Calculated properties

## InGaZnO4 in the amorphous phase, Zn atom (with a share of the trapped electrons; neighbours O at 2.01, 2.09, 2.30 and 2.31 Å; nearest metal Ga at 2.40 Å; 1.72 Å from the defect) at an O vacancy holding one H (charge -1; as H on metal; the missing O was bonded to 1 In, 1 Ga and 1 Zn; nearest metals Ga at 1.7 Å, Zn at 1.7 Å, In at 2.4 Å, Ga at 2.6 Å and In at 2.9 Å)
HSE06 ΔSCF on r2SCAN geometries results
remark: not checked against measurements; a learned potential made the glass; it may ionize in a larger cell; metals trap two of the electrons, and in HSE06 such forms are almost never as stable as charge +1; without the cell's charged background, about 0.2 eV higher per unit of positive charge
core-level Zn 2p binding-energy shift (relative to its element's mean in the defect-free film): -0.38 eV

## Fe_5 cluster on the clean wurtzite ZnO(10-10) surface, lowest flat-lying form
r2SCAN+rVV10 results
shortest Fe-Fe distance within the cluster: 2.25 Å
shortest distance to a surface O atom: 1.88 Å
net Bader charge on the cluster: 1.52 e
net Hirshfeld spin moment on the cluster: 16.8 μB
adhesion energy against the free cluster frozen in this shape (positive if bound): 8.66 eV

## Bi-doped 4H-SiC (P6₃mc, 1.56% of C sites substituted, 7.6×10²⁰ cm⁻³), periodic array of neutral dopants, site beside 4 Si (hexagonal), at the undoped r2SCAN lattice, site symmetry 3m, no spin-orbit coupling
HSE06 on r2SCAN geometries results
remark: this method missed its lab check; another form is close in energy, and other methods may prefer it
computed change in the band gap (undoped host with as many electrons in jellium): -0.026 eV
optical effective mass (undoped host with as many electrons in jellium): 0.408 m_e
unscreened plasma energy (undoped host with as many electrons in jellium): 1.60 eV

## an extra Ni atom in amorphous WO3, Fermi level at mid-gap
PBEsol on r2SCAN geometries results
remark: not checked against measurements; a learned potential made the glass
most stable charge state: 2 e

## amorphous GaZnO_x (Ga/Zn = 5/1), O atom (bonded to 3 Ga; 3.64 Å from the defect) at an O vacancy holding two H (charge +2; as one H on metal and a hydroxyl; the missing O was bonded to 2 Ga and 1 Zn; nearest metals Ga at 1.8 Å, Ga at 2.1 Å, Zn at 2.5 Å, Ga at 2.9 Å and Ga at 3.1 Å)
DFT-r2SCAN results
remark: such values missed their lab check; a learned potential made the glass
quadrupole coupling C_Q of ¹⁷O: 5.47 MHz
field-gradient asymmetry η: 0.39

## RuSi [Pm-3m], rhenium substitutional on silicon
DFT-r2SCAN results
remark: not checked against measurements; may not be converged with the cell's size
solution energy (against bulk Re and bulk Si): 3.33 eV

## α-cristobalite SiO2(101) with OSi(CH3)3 and OH surface densities of 2.4 and 2.4 nm⁻², respectively, band of the symmetric Si-C stretch of CH3 bonded to Si (mixed with the symmetric Si-O stretch of O bonded to two Si; 4 modes per cell), 1.6 nm² cell
rev-vdW-DF2 results
remark: such values missed their lab check in r2SCAN+rVV10; one of several forms of this termination; less sure, as it couples to atoms that were held
harmonic wavenumber (intensity-weighted mean): 582 cm-1

## zinc-blende BN, magnesium substitutional on boron, net spin 2 μB at charge +1 and 1 μB at charge 0
DFT-r2SCAN results
remark: one charge would lose its carrier to a band; depends on the cell's size; such values missed their lab check
relaxation energy (charge +1, from the geometry of charge 0): 0.21 eV
Huang Rhys factor (charge +1, from the geometry of charge 0): 1.6
effective phonon energy (charge +1, along the +1/0 configuration coordinate): 96 meV
relaxation energy (charge 0, from the geometry of charge +1): 0.20 eV
Huang Rhys factor (charge 0, from the geometry of charge +1): 1.4
effective phonon energy (charge 0, along the +1/0 configuration coordinate): 97 meV

## wurtzite BeO, cerium substitutional on beryllium, in the growth that favours it most, with chemical potentials relative to the elements of -0.45 eV for Ce and -0.13 eV for Be
r2SCAN with HSE06 band edges results
remark: an unsure finite-size correction; not checked against measurements
formation energy with Fermi level at valence band top (charge +2): -2.06 eV
formation energy with Fermi level at valence band top (charge -4): 44.80 eV

## the reaction CoCp2* → Co(Cp)* + (Cp)* on Co/Si-terminated CoSi(100) precovered with 20.5 Co per nm², 1.56 nm² cell
harmonic transition-state theory on RPBE//rev-vdW-DF2 results
remark: may include the slab's own magnetism; it may split as it lands; the path may rise further; only an estimate, as no saddle converged; may be too fast, as any rise to the separated fragments isn't counted
log10 of the forward rate constant in s⁻¹ (200 °C): -3.1
log10 of the forward rate constant in s⁻¹ (300 °C): -0.4
log10 of the forward rate constant in s⁻¹ (400 °C): 1.5

## dangling bond on Si back-bonded to one Ge, one O and one Si near the interface between SiO2 and Si0.5Ge0.5(001) strained to the Si lattice, 0.7 Å into the Si0.5Ge0.5 from interface 2, total charge 0, reaction: Si-H + H′2 → Si-H′ + HH′
HISS + transition-state theory with a kT/h prefactor results
remark: one path at one site in one model; the reactants have a lower arrangement; the same calculation in HSE06 missed its lab check
log10 of the zero-point-corrected forward rate per second (at 125 °C): -8.7
log10 of the zero-point-corrected forward rate per second (at 400 °C): 0.4

## reaction Ti(CH3)Cl3* → Ti(CH2)Cl3* + H* on Al-terminated γ-TiAl(110) precovered with 6.6 C2H5 per nm², 1.37 nm² cell
r2SCAN+rVV10//rev-vdW-DF2 results
remark: the same calculation in rev-vdW-DF2 missed its lab check on clean surfaces' barriers; the surface itself rearranges; the layer rearranges into a higher form than its reference, and a lower one may exist; may include a further rebuilding of the surface; the slab's lower magnetic state isn't used
energy of the transition state relative to the gas-phase reactant: 2.37 eV

## CO adsorbate on an InP(100)-(2×2) slab ending in P dimers that each hold one H atom, coverage 0.72 per nm², reacted: its C on 2 P, inserted into a surface bond, and in the surface 1 P-P bond opened
HSE06-D3//r2SCAN+rVV10 results
remark: not checked against measurements; other products may be lower
reactive adsorption energy from the gas (negative if exothermic): -0.32 eV

## amorphous GaZnO_x (Ga/Zn = 1/2), O atom (bonded to 5 Zn; to 4 Zn without the defect; 2.49 Å from the defect) at interstitial H (charge -1; as H on metal; nearest metals Zn at 1.6 Å, Zn at 1.7 Å, Zn at 2.0 Å, Zn at 2.7 Å and Zn at 3.4 Å)
HSE06 on r2SCAN geometries results
remark: such values missed their lab check; a learned potential made the glass; usually not the lowest form at this charge; the sign means little, as η is near 1
quadrupole coupling C_Q of ¹⁷O: -1.22 MHz

## SiO2 on polar-face GaN, N atom (bonded to 1 Si at 1.70 Å and 3 Ga at 2.03 to 2.08 Å; bonded to the added Si; 1.3 Å into the GaN from the interface at the Ga face (0001) of GaN) at a Ga dangling bond (backed by three N) with Si in place of the Ga (charge +2; 1.3 Å into the GaN from the interface at the Ga face (0001) of GaN) in a stack
r2SCAN ΔSCF on HSE06 geometries results
remark: atoms' shifts narrowly missed their lab check; one small model of the interface
core-level N 1s binding-energy shift (relative to the mean line inside the GaN without the defect): 1.42 eV

## third transition state (TS3) in the mechanism by which H3PO4 breaks the Mo–O bond of MoO2(OH)-OMoO2OH (a cluster representing MoO3) in water, 2 further explicit waters, etchant at 1 mol/L, a path on which the metal first binds the new group; at this point: Mo-O breaks
B3LYP-D4/C-PCM results
Mo-O distance (bond to the leaving group): 3.290 Å
magnitude of the imaginary frequency: 98 cm-1

## bare NiSi(010), in the setting Pnma, whose b is the shortest axis, C atom (bonded to 3 H and N) of intact adsorbed MeNH2, coverage 0.89 per nm²
RPBE ΔSCF on r2SCAN+rVV10 geometries results
remark: its lab check passed, but had no case like this; the thin slab distorts; the surface is metastable, as it has a lower form
core-level C 1s binding energy (from the Fermi level, calibrated to one measured line): 286.69 eV

## SiO2-covered 4H-SiC(11-20), O atom (bonded to 1 H at 0.98 Å and 1 Si at 1.64 Å with an angle of 112°; bonded to the added H; 1.5 Å into the amorphous SiO2 from the interface) at an O vacancy with added H (charge -1; 0.8 Å into the amorphous SiO2 from the interface) in a stack
PBEsol ΔSCF on HSE06 geometries results
remark: atoms' shifts narrowly missed their lab check; one small model of the interface; its carriers may lie in a trap of the stack's own; the passivant doesn't stay bonded at the defect
core-level O 1s binding-energy shift (relative to the mean line inside the amorphous SiO2 without the defect): -2.15 eV
initial-state part of the O 1s shift (relative to the mean line inside the amorphous SiO2 without the defect): -1.28 eV
final-state (screening) part of the O 1s shift (relative to the mean line inside the amorphous SiO2 without the defect): -0.87 eV

## gaseous Mo(SiF2I)I3
PW6B95-D3(BJ)//ωB97X-D3(BJ) results
remark: the singlet is spin-contaminated, so the true gap may be twice this
energy of the singlet relative to the triplet: 43.2 kJ/mol

## In3AlAs4 [P-43m], bromine substitutional on arsenic, an ordered alloy
DFT-HSE06 results
highest stable charge: 2 e
lowest stable charge: 0.00 e

## lone tantalum (Ta) atom on free-standing monolayer h-BN with an isolated B vacancy, lattice stretched 6% in both in-plane directions
RPBE on r2SCAN+rVV10 geometries results
remark: the same calculation in r2SCAN+rVV10 missed its lab check
energy relative to an adatom on the pristine sheet (at its deepest site): -10.87 eV
energy relative to an adatom on the pristine sheet (at the transition state for passing through): -10.78 eV

## free-standing (100) slab of antipolar orthorhombic (Pbca) Hf0.5Zr0.5O2 with 6 cation layers, indexed on a 10.0 × 5.2 × 5.1 Å cell, Hf and Zr in alternate planes, at -1.5% biaxial strain, bare
PBEsol on r2SCAN+rVV10 geometries results
remark: not checked against measurements; it may have no barrier to the lower form; only metastable
surface energy (mean of both faces, relative to the equally strained crystal): 1.93 J/m2
energy relative to the bulk monoclinic (P21/c) phase without strain: 573.1 meV per cation
magnitude of the difference between its faces' vacuum levels: 0.40 eV

## amorphous InGaO_x (In/Ga = 2/1), O atom (neighbours Ga at 1.81 Å (which has 4 O), In at 2.13 Å (5 O), In at 2.15 Å (7 O); 2.25 Å from the defect) at an O vacancy (charge +2; the missing O was bonded to 2 In and 2 Ga; nearest metals Ga at 2.2 Å, In at 2.6 Å, In at 2.7 Å, Ga at 2.7 Å and Ga at 3.4 Å)
r2SCAN with half a core hole results
remark: such values missed their lab check; a learned potential made the glass
shift of the onset of the O K-edge absorption (relative to the same atom without the defect): 0.03 eV
shift of the centroid of the O K-edge absorption (relative to the same atom without the defect): -0.41 eV

## H interstitial in amorphous In-Zn-O (In:Zn = 1:3), 153-atom sample no. 4
DD-PBE0 + transition-state theory with r2SCAN prefactors results
remark: a learned potential made the glass; the activation energy is too high, to judge by measurements
log10 of the defect's diffusivity in cm²/s (charge +1, at 100 °C): -14.4

## aqueous conversion of [Hg(C3H4N2)2(H2O)2]²⁺ (distorted seesaw, singlet, ligand bound by 2 ring N, protonated at ring N ×2) to [Hg(C3H4N2)2]²⁺ (linear, singlet, ligand bound by 2 ring N, protonated at ring N ×2), balanced by liquid water; ligand, in any protonation state: pyrazole
ωB97M-V/SMD//B3LYP-D4 with no outer waters results
remark: not checked against measurements
standard Gibbs energy change at 25 °C: 10.1 kJ/mol

## plasma-free ALD of W metal on W(110) by successive pulses of WBr5, HI and H2, doses: 10 Pa for 2 s then 100 Pa for 10 s then 100 Pa for 10 s, with 5 s purges
a mean-field microkinetic model on RPBE//rev-vdW-DF2 (worse than guessing on published processes) results
remark: this model missed its lab check; depends on steps whose barriers are unknown; etching; that may be false, as this functional puts deposition too far uphill; etching may be this functional's error
net W growth per cycle (400 °C): -0.87 atoms/nm²

## amorphous In-Ga-Zn-O (In:Ga:Zn = 2:1:3), In atom (bonded to 5 O; to 4 O without the defect; 3.38 Å from the defect) at an O vacancy holding two H (charge 0; as two H on metals; the missing O was bonded to 3 In and 1 Zn; nearest metals In at 2.0 Å, In at 2.1 Å, Zn at 2.5 Å, In at 2.6 Å and Zn at 3.2 Å)
DFT-r2SCAN results
remark: not checked against measurements; a learned potential made the glass; with the core hole its sign may differ
initial-state In 1s binding-energy shift (relative to its element's mean in the defect-free film): 0.28 eV
initial-state In 1s binding-energy shift (relative to the same atom without the defect): -0.02 eV

## the reaction O2* → 2 O* on Ru(0001) precovered with 5.9 CH3 per nm², 1.02 nm² cell
optB88-vdW//rev-vdW-DF2 results
remark: the same calculation in rev-vdW-DF2 missed its lab check on clean surfaces' barriers; any barrier to entering the layer is left out
energy of the transition state relative to the gas-phase reactant: -2.48 eV

## BeO (wurtzite), Zn content 4.17% of cation sites, stress-free, one quasi-random Be46Zn2O48 cell, uniform polarization reversal through the layered hexagonal structure
DFT-r2SCAN results
spontaneous polarization (half the charge switched along c): 121.9 μC/cm²

## gas-phase reaction In(OiPr) → InH + Me2CO
transition-state theory on ωB97M-V results
remark: not checked against measurements; the saddle lies below the separated products
log10 of the high-pressure rate constant in s⁻¹ (200 °C): -0.3
log10 of the high-pressure rate constant in s⁻¹ (300 °C): 2.1

## zinc-blende SiC, cobalt substitutional on silicon, 3C polytype, charge -1, spin 2, about D2d symmetry, nucleus: C with 3 Si at 1.85 Å and 1 Co at 1.99 Å, 1.99 Å from the atom with the most spin, mean of 4 alike
DD-PBE0 on HSE06 geometries results
isotropic ¹³C hyperfine coupling a: 7.71 MHz
axial ¹³C hyperfine coupling b (A∥ = a + 2b): 4.11 MHz
net spin on the atom (in its Voronoi cell): 0.191 electrons

## vacuum-separated Hf0.5Zr0.5O2 (-111) slab containing 6 cation layers and constructed from the monoclinic structure (space group P21/c), Hf and Zr in alternate planes, with 2 H2O taken up on each face, doped with 2 Y for Hf and 1 O vacancy per 44 Å² cell, dopants in the outermost cation layer at the face with the higher vacuum level before doping
LDA on r2SCAN+rVV10 geometries results
remark: the same calculation in r2SCAN+rVV10 missed its lab check
segregation energy from the film's middle (negative if favorable): -0.875 eV per Y